Q: What does optB88-vdW give for TiPd2Au4 [C2/m, #12]?
A: The density of states within about 0.4 eV of the Fermi level is 0.508 states/eV per atom.

Task: estimate the LDA result for neutral nitrogen in an interstitial position in Ag3Sn [P63/mmc, #194] (24 atoms/cell).
Answer: density of states within about 0.4 eV of the Fermi level 0.287 states/eV per atom

Q: What does LDA give for Hf6VCN6 [I4/mmm]?
A: The density of states within about 0.4 eV of the Fermi level is 0.387 states/eV per atom.

Q: What does WC give for HfZrCo2Zn [Imm2]?
A: The density of states within about 0.4 eV of the Fermi level is 0.873 states/eV per atom.

Q: What does PBEsol give for Ti2Ru6B [Fm-3m, #225]?
A: The density of states within about 0.4 eV of the Fermi level is 1.097 states/eV per atom.

Q: What does MS0 give for a strontium-on-calcium substitution in CaAuIn2 [Cmcm, #63] (1 of 8 replaced)?
A: The density of states within about 0.4 eV of the Fermi level is 0.306 states/eV per atom.

Q: What does MS-B86bl give for CaLa2Ag3Au3 [P-62m, #189]?
A: The density of states within about 0.4 eV of the Fermi level is 0.611 states/eV per atom.

Q: What does BLYP give for CuAuAgIn2 [P3m1, #156] (remark: doubtful)?
A: The density of states within about 0.4 eV of the Fermi level is 0.256 states/eV per atom.

Q: What does HSE03 give for neutral hydrogen in an interstitial position in Mg3Au2Zn2 [Cmmm, #65] (28 atoms/cell) (remark: doubtful)?
A: The density of states within about 0.4 eV of the Fermi level is 0.228 states/eV per atom.

Q: What does PBEsol give for a neutral Mo-on-Al antisite (site 4 of 4) in NbMoAg2Al4 [Pmm2] (32-atom cell)?
A: The density of states within about 0.4 eV of the Fermi level is 0.620 states/eV per atom.

Task: estimate the HSE06+D3(BJ) result for a neutral vacant copper site in CaCu2Sb2O4Se2 [I4/mmm, #139] (44 atoms/cell).
Answer: density of states within about 0.4 eV of the Fermi level 0.276 states/eV per atom

Task: estimate the HSE06 result for a neutral vacant hafnium site (next to 8 Zn) in Hf4IrZn3 [Pmmm, #47] (32 atoms/cell).
Answer: density of states within about 0.4 eV of the Fermi level 0.369 states/eV per atom

Task: estimate the optPBE-vdW result for LaY5Sb6 [C2/m, #12].
Answer: density of states within about 0.4 eV of the Fermi level 0.160 states/eV per atom

Task: estimate the r2SCAN+SOC result for a silicon-on-bismuth substitution in Ni2In2Bi [P3m1, #156] (1 of 6 replaced).
Answer: density of states within about 0.4 eV of the Fermi level 0.442 states/eV per atom

Task: estimate the r2SCAN result for Ca2AuCu4As3 [P-4m2, #115].
Answer: density of states within about 0.4 eV of the Fermi level 0.289 states/eV per atom

Q: What does rev-vdW-DF2 give for Ba5Al6 [P-6m2, #187]?
A: The density of states within about 0.4 eV of the Fermi level is 0.656 states/eV per atom.

Q: What does r2SCAN give for an iridium-on-nickel substitution in L12 Ni3Fe (1 of 24 replaced)?
A: The density of states within about 0.4 eV of the Fermi level is 0.593 states/eV per atom, the spin polarisation near the Fermi level is -54.95 % and the largest spin moment on one atom is 3.219 μB.

Q: What does r2SCAN-L give for V3B3C [Cmcm]?
A: The density of states within about 0.4 eV of the Fermi level is 0.424 states/eV per atom.

Q: What does HSE06 give for a tin-on-zirconium substitution (site 2 of 4) in Zr4NbC2N3 [R3m, #160] (6.25% Sn doping) (remark: doubtful: the cells may differ in a second way, such as a distortion that only some of them made, so their differences needn't come from the stated change)?
A: The density of states within about 0.4 eV of the Fermi level is 0.187 states/eV per atom.

Task: estimate the PBEsol result for MgAg2Cu [Fmmm].
Answer: density of states within about 0.4 eV of the Fermi level 0.288 states/eV per atom

Task: estimate the PBEsol result for a scandium-on-niobium substitution (next to 4 Mo and 4 Rh) in Nb4Mo3Rh [Pmmm, #47] (1 of 16 replaced).
Answer: density of states within about 0.4 eV of the Fermi level 0.668 states/eV per atom

Task: estimate the PBEsol result for a neutral vacant copper site (site 2 of 2) in AuCu6In [P-6m2, #187] (24 atoms/cell).
Answer: density of states within about 0.4 eV of the Fermi level 0.287 states/eV per atom

Q: What does HSE06 give for Cd substituting for Zn (12-fold site) in Mg7YZn5 [C2] (1 in 10)?
A: The density of states within about 0.4 eV of the Fermi level is 0.273 states/eV per atom.

Task: estimate the HSE06 result for FeCoPd2Ni5 [Cm, #8].
Answer: density of states within about 0.4 eV of the Fermi level 0.372 states/eV per atom, spin polarisation near the Fermi level -40.76 %, largest spin moment on one atom 3.554 μB and energy of mixing from Co2Pd2Ni5 and Fe2Pd2Ni5 in the C2/m structure -12.16 meV/atom

Q: What does mBEEF give for a neutral vacant aluminum site in Ti4CrAlN2 [P-6m2, #187] (32 atoms/cell)?
A: The density of states within about 0.4 eV of the Fermi level is 0.532 states/eV per atom, the spin polarisation near the Fermi level is 13.89 %, the net spin moment of the cell is 15.15 μB and the largest spin moment on one atom is 3.000 μB.

Task: estimate the LDA result for a lead-on-copper substitution (site 1 of 2) in Cu3SbS4 [Pmn21, #31] (1 of 12 replaced).
Answer: density of states within about 0.4 eV of the Fermi level 0.387 states/eV per atom

Task: estimate the r2SCAN+rVV10 result for SrPd4In [F-43m, #216].
Answer: density of states within about 0.4 eV of the Fermi level 0.401 states/eV per atom

Q: What does PBEsol give for Ta5GaB2 [Fmmm, #69]?
A: The density of states within about 0.4 eV of the Fermi level is 0.464 states/eV per atom.

Q: What does HSE06 give for a neutral sulfur-on-carbon antisite in Zr3C2S [P63/mmc, #194] (48 atoms/cell)?
A: The density of states within about 0.4 eV of the Fermi level is 0.253 states/eV per atom.

Q: What does r2SCAN+rVV10 give for Sr2RuGa3 [P63/mmc, #194]?
A: The density of states within about 0.4 eV of the Fermi level is 0.536 states/eV per atom.

Q: What does r2SCAN+rVV10 give for a neutral Ta interstitial in HfTaS2Te2 [P3m1] (24-atom cell)?
A: The density of states within about 0.4 eV of the Fermi level is 0.345 states/eV per atom.

Q: What does optPBE-vdW give for a cadmium-on-calcium substitution (site 2 of 3) in SrCa6Mg2 [P4/mmm, #123] (1 of 24 replaced)?
A: The density of states within about 0.4 eV of the Fermi level is 1.129 states/eV per atom.